InGaZnO₄ (P2/m), V_O–V_Zn center, Ga and Zn ordered in rows, charge +1, spin 1/2, on the O site with 2 Ga and 2 Zn at a mean 1.99 Å, about C1 symmetry, nucleus: Ga with 4 O at 1.84 to 1.96 Å, 3.84 Å from the atom with the most spin / HSE06 (remark: the isotropic part lacks core polarization) / principal ⁶⁹Ga hyperfine value (smallest in size) -8.54 MHz / principal ⁶⁹Ga hyperfine value (middle in size) -9.05 MHz / principal ⁶⁹Ga hyperfine value (largest in size) -9.39 MHz